When pre-perovskite PbTiO3 (I4/m) (at 15 GPa) is calculated with DFT (PBEsol), the calculated smallest valence-to-conduction band gap at the same k-point is 1.577 eV.
We ran r2SCAN meta-GGA on tetragonal Mo₈Co (#139) and found that its net magnetic moment μ is 0.30 μB/atom.
When PbFe4As10O22 (P-1) (+0.5% biaxial strain in the (001) plane) is calculated with HISS (remark: not the ground state), the net magnetic moment μ is 0.54 μB/atom.
When monoclinic MnVSe₃ (#11) is calculated with optB86b-vdW, the density of states within about 0.2 eV of the Fermi energy is 0.639 states/eV per atom and the maximum atom-resolved spin moment is 3.327 μB.
We ran r2SCAN+rVV10 on tetragonal ZrPt₆Cu (#123) and found that its heat of formation is -0.64 eV atom⁻¹.
Experimentally, unstrained MnB (Pnma) has a band gap of 0 eV (a metal, no gap). We ran r2SCAN meta-GGA on CrB-type manganese monoboride (+1.6% biaxial strain in the (010) plane) and found that its calculated energy band gap is 0.00 eV.
We ran TASK on orthorhombic Sc₂LiAgS₄ (#46) and found that its calculated smallest valence-to-conduction band gap at the same k-point is 1.586 eV.
When monoclinic Ta₂MnSe₄ (#12) (spins 120° spiral) is calculated with HSE06 hybrid DFT, the net magnetic moment μ is 0.00 μB/atom.